DFT results

formula & system & functional & remark & thermodynamic transition level ε(+1/0) relative to the valence band maximum of amorphous InGaZnO4 [eV] \\
\hline
V_O defect in the interface region of a-SiO2 on a-InGaZnO4 & interface 1, depth 6.4 Å into a-InGaZnO4, CN(Ga) = 1, CN(In) = 1, CN(Zn) = 1 & TASK & one site in one model; a metastable level in HSE06; the same calculation in HSE06 missed its lab check & 1.37 \\